Calculated properties

Th3O5F2 (space group R-3m) was studied in r2SCAN meta-GGA, where its total magnetic moment per atom equals 0.0 μB per atom.
Within r2SCAN meta-GGA, In6IrO12 (space group R-3) is found to have a total magnetic moment per atom of 0.0 μB per atom.